Formula; System; Theory; Remark; Result
amorphous In-Ga-Zn oxide (In:Ga:Zn = 1:3:2); "O atom (bonded to 2 Ga and 1 Zn; 3.03 Å from the defect) at interstitial H (charge +1; as a hydroxyl; nearest metals Ga at 2.5 Å, In at 2.6 Å, Zn at 2.7 Å, Ga at 2.9 Å and Ga at 3.3 Å)"; LAK on r2SCAN geometries; "such values missed their lab check; a learned potential made the glass"; quadrupole coupling C_Q of ¹⁷O 4.10 MHz
amorphous InGaZnO4 generated with a cooling rate of 270 K/ps; O atom (bonded to 2 In and 1 Ga at 1.92 to 2.12 Å), defect-free, quenched sample 8; r²SCAN; "such values missed their lab check; a learned potential made the glass"; "quadrupole coupling C_Q of ¹⁷O 5.46 MHz; field-gradient asymmetry η 0.33"
amorphous oxide with a metal composition of In:Ga:Zn = 2:1:1; O atom (bonded to 2 In, 1 Ga and 1 Zn at 1.89 to 2.37 Å), defect-free, quenched sample 5; LAK on r2SCAN geometries; "such values missed their lab check; a learned potential made the glass"; quadrupole coupling C_Q of ¹⁷O 3.10 MHz
amorphous oxide with a metal composition of In:Ga:Zn = 4:2:3; "O atom (neighbours Ga at 1.81 Å (which has 4 O), Ga at 1.85 Å (4 O), Zn at 2.13 Å (4 O), In at 2.35 Å (6 O); 3.1 Å from the defect) at an O vacancy (charge +2; the missing O was bonded to 1 In, 1 Ga and 2 Zn; nearest metals Zn at 2.3 Å, Zn at 2.3 Å, Ga at 2.9 Å, Ga at 3.2 Å and In at 3.7 Å)"; r²SCAN; "such values missed their lab check; a learned potential made the glass; includes a lasting rearrangement of the glass"; "quadrupole coupling C_Q of ¹⁷O -3.38 MHz; field-gradient asymmetry η 0.17"